Task: estimate the rMS-RPBEl result for β′-Mg9Si5.
Answer: electronic density of states near the Fermi level (within about 0.4 eV) 0.084 states/eV per atom